* SrLa3Ni2O8 (strontium lanthanum nickel oxide) (Amm2, orthorhombic): r²SCAN+U volume 13.2 Å³/atom
* Sr8Ni4O15 (Pmmm): r²SCAN+U (remark: the magnetic order is undecided) largest atomic moment 1.03 μB, magnetisation 0.07 T, size of the spin polarisation at Fermi level 98 %, lead of parallel spins over the best other order 2 meV per magnetic atom
* Cu3MoO3 (copper molybdenum oxide) (C2/m, monoclinic), NSP calculation: r²SCAN density 6.16 g/cm³, cohesive energy 4.84 eV/atom, states at Fermi level 0.142 per eV per atom
* Ti3Os2O10 (titanium osmium oxide) (P4_2/mnm, tetragonal): r²SCAN+U density 7.12 g/cm³
* α-MnMoO4-type chromium vanadate(110) surface: r²SCAN+U ionization potential 6.36 eV
* Se4 Si1 Zr1 (Cmcm, orthorhombic): r²SCAN+rVV10 calculated band gap 0.00 eV
* Mo2MnAlGe5 (molybdenum manganese aluminum germanide) (C2, monoclinic): GGA-PBEsol bulk modulus 175 GPa
* Ca2MnGeO6 (P21/c): r²SCAN formation energy -2.54 eV/atom
* Ba2 Ni1 O6 Se1 (R-3m, rhombohedral): r²SCAN+U magnetic moment 0.00 μB/atom
* KTlBiF6 (potassium thallium bismuth fluoride) (Pc, monoclinic), (311) facet: r²SCAN surface energy 0.29 J/m2
* CoNbN2 (P63mc): r²SCAN volume 10.8 Å³/atom
* FeCo5Ga6 (Immm): r²SCAN shear modulus 89 GPa, Young's modulus 226 GPa
* Cu5 S4 Se1 (P-3m1, trigonal): r²SCAN+rVV10 density 5.09 g/cm³, energy above competing phases 12 meV/atom, cohesive energy 3.83 eV/atom, states at Fermi level 0.42 per eV per atom
* ZnFeMoO4 (zinc iron molybdenum oxide) (Imma, orthorhombic): r²SCAN+U magnetic moment 0.00 μB/atom
* Cr5O9 (chromium oxide) (C2/c, monoclinic): r²SCAN+U density 4.96 g/cm³, energy above competing phases 24 meV/atom, states at Fermi level 0.27 per eV per atom
* Ca2WAl (Pmma): r²SCAN (remark: the magnetic order is undecided) largest atomic moment 0.03 μB, magnetisation 0.01 T, size of the spin polarisation at Fermi level 4 %
* Ge1 Mn1 Ni2 O6 (R-3, rhombohedral): r²SCAN+U largest atomic moment 2.57 μB, magnetisation 0.12 T, lead of parallel spins over the best other order -42 meV per magnetic atom
* BaCo2NbN3 (P21/m): r²SCAN magnetic moment 0.33 μB/atom
* dimanganese arsenide (P4/nmm, tetragonal): r²SCAN+rVV10 formation energy -0.38 eV/atom
* Al1 As2 Ga1 S1 Zn1(010) surface (Pmn2_1, orthorhombic): r²SCAN surface energy 0.43 J/m2
* SrZnTe2 (strontium zinc telluride) (P2_1/c, monoclinic): r²SCAN formation energy -1.19 eV/atom
* Mn4N3 (manganese nitride) (R-3m, rhombohedral): r²SCAN density 6.16 g/cm³, energy above competing phases 45 meV/atom, cohesive energy 4.44 eV/atom, states at Fermi level 0.34 per eV per atom
* Pt2WO5 (Pm): r²SCAN density 9.74 g/cm³, energy above competing phases 78 meV/atom, cohesive energy 5.52 eV/atom, states at Fermi level 0.22 per eV per atom
* In2W2O5 (indium tungsten oxide) (P2_1/c, monoclinic): r²SCAN+rVV10 volume 14.5 Å³/atom